When Pb on the In site in BaInSnH (space group P3m1, No. 156) (1 of 9 replaced) is calculated with r2SCAN (remark: doubtful), the energy of substitution is 1.0 eV.